Computed values

AlN, Si$_{Al}$–Li$_{Al}$, charge 0, C1 symmetry, local vibrational mode: the highest of 2, mainly a stretch of N-Si
functional: r2SCAN meta-GGA
remark: may lie within the host's longitudinal optical band
fraction of the mode's kinetic energy on one N atom 1.71 Å from the defect Si atom: 0.59
kinetic energy distribution (KED) fraction for the Si atom in the defect: 0.20

cubic ordered Ga$_{0.25}$Al$_{0.75}$P [P$\bar{4}$3m], Ca$_{Al}$, atomically ordered alloy, each species in equilibrium with its pure elemental phase
functional: HSE06 hybrid DFT
remark: not checked against measurements
formation energy with the Fermi level at midgap: 1.30 eV
favoured charge state with the Fermi energy at the middle of the band gap: -1 e
defect formation energy ΔH$_{D}$,q (q = -1, E$_{F}$ = E$_{V}$): 2.45 eV

the reaction Al(N(CH3)2)3I* → Al(N(CH3)2)3* + I* on Al-terminated D023-ZrAl3(110)
functional: r2SCAN+rVV10//rev-vdW-DF2
remark: the same calculation in rev-vdW-DF2 missed its lab check
forward barrier E$_{a}$,fwd, referenced to the adsorbed reactant: 0.58 eV

alpha-quartz SiO$_{2}$ [P3$_{2}$21], Na$_{i}$–Ge$_{Si}$, spin state with total moment 0 μB for defect charge +1 and 1 μB for defect charge 0, metastable form of the defect at charge +1
functional: DD-r2SCAN
remark: one charge is never the lowest (negative U); one vibration describes it poorly; from an extrapolated curve; such values missed their lab check
dimensionless Huang–Rhys coupling constant S for the defect relaxing in charge state 0 from its charge +1 geometry: 96

ZrSiO4 [I41/amd], N on O's site next to N on O's site, charge +1, spin 1/2, about C1 symmetry, nucleus: N with 1 N at 1.36 Å, 1 Si at 1.78 Å and 1 Zr at 2.16 Å, part of the defect and with the most spin
functional: HSE06 hybrid DFT
remark: a lower, rearranged state exists
¹⁴N principal hyperfine coupling constant (smallest in magnitude): -1.88 MHz
intermediate-magnitude principal value of the ¹⁴N hyperfine tensor: -2.98 MHz
principal ¹⁴N hyperfine coupling constant of largest magnitude: 89.3 MHz
part of the ¹⁴N hyperfine constant a$_{iso}$ due to core-electron spin polarization: -30.3 MHz

amorphous In-Ga-Zn oxide (In:Ga:Zn = 4:1:1), O atom (bonded to 4 In; to 5 In without the defect; 3.26 Å from the defect) at an O vacancy (charge 0; the missing O was bonded to 3 In and 2 Zn; nearest metals In at 1.5 Å, In at 2.3 Å, In at 2.4 Å, Zn at 2.4 Å and Zn at 2.5 Å)
functional: r2SCAN meta-GGA
remark: such values missed their lab check; a learned potential made the glass
C_Q (e²qQ/h) of ¹⁷O: -2.37 MHz
η$_{Q}$: 0.38

N vacancy in the interfacial region of pseudomorphic Al$_{0.5}$Ga$_{0.5}$N on GaN(0001), 6.0-Å depth in Al$_{0.5}$Ga$_{0.5}$N relative to interface 1, where Al$_{0.5}$Ga$_{0.5}$N meets the (0001) Ga-face of GaN, 2 bonds to Al and 2 to Ga
functional: TASK
remark: one site in one model; a metastable level in HSE06; the same calculation in HSE06 missed its lab check
(+3/+2) charge transition level above the VBM of GaN: 0.35 eV
(+2/+1) charge transition level above the VBM of GaN: 0.06 eV

clean β2(2×4)-reconstructed InAs(001), reaction HCl(g) → Cl* + H* (dissociative adsorption) at the two atoms of one dimer (bare As and bare As), dimer in the top layer, surface cell of 2.96 nm²
functional: r2SCAN+rVV10
ZPE(TS) − ZPE(adsorbed state): -0.04 eV
ZPE(TS) − ZPE(separated reactants): -0.01 eV
ΔZPE_ads before reaction: 0.04 eV
zero-point energy correction to the reaction energy from the separated reactants to the product: 0.04 eV

(110) surface of molybdenum with a 2×1 superstructure of oxygen in threefold hollows at half-monolayer coverage, N atom (in C2H6N; bonded to 2 C, and to 2 Mo of the surface) of reacted HfCp(NMe2)3 (split into C9H17HfN2 (on Mo and O) and C2H6N (on Mo)), surface coverage 0.89 nm⁻²
functional: PBEsol ΔSCF on r2SCAN+rVV10 geometries
remark: not checked against measurements; other products may be lower
core-level N 1s binding-energy shift (relative to N bonded to 2 C and Hf in gaseous HfCp(NMe2)3, a mean over 3 such atoms, after adding the adsorbate-free surface's work function): 0.65 eV

tetragonal HfSiO$_{4}$ [I4$_{1}$/amd], P$_{Si}$–B$_{Si}$, charge 0, atom: P with 4 O at 1.54 Å, part of the defect
functional: HSE06 ΔSCF on r2SCAN geometries
remark: such values missed their lab check, which had only other elements
P 2p core-level binding energy shift relative to substitutional P on the Si site in charge state +1: -0.27 eV

OsAl [Pm-3m], Ru migration by the vacancy mechanism, on Al's site, paired with a vacancy of Al
functional: r2SCAN meta-GGA
QTAIM (Bader) net atomic charge of Ru at the saddle point: 0.20 e
magnetic moment of Ru at the transition state: 1.39 μB
relaxation volume at the saddle point: 3.4 Å^3
shortest Ru–Os separation in the transition-state geometry: 2.56 Å
shortest Ru–Al separation in the transition-state geometry: 2.97 Å

OH-terminated anatase TiO$_{2}$(001) (4.7 terminal OH nm⁻²), surface Ti atom (bonded to 5 O, and to N of the adsorbate; 1.5 Å below the adsorbate-free surface's top heavy atom) beside intact adsorbed NEt3, surface coverage 0.78 nm⁻²
functional: r2SCAN ΔSCF on r2SCAN+rVV10 geometries
remark: the real surface's full reconstruction is left out; at best metastable, as a reacted form is lower; less sure for a transition metal in a compound
ΔE$_{B}$(Ti 2p3/2) relative to the substrate line: -0.16 eV
Ti 2p3/2 initial-state shift vs. the substrate line: -0.18 eV
final-state contribution to the Ti 2p3/2 core-level shift relative to the substrate peak: 0.02 eV